DFT results

According to ωB97M-V/SMD//B3LYP-D4, the third intermediate in the aqueous cleavage of the Si-O bond of Si(OSiH3)2F-OSiH3 (a cluster model of SiO2) by water (helped by NH4⁺) (3 further explicit waters, etchant at 1 mol/L, associative path; at this point: adduct) has a Si-O Wiberg bond order (bond to the leaving group) of 0.34, an intrinsic atomic orbital charge on the central Si of 1.92 e and an intrinsic atomic orbital charge on the leaving O of -0.85 e.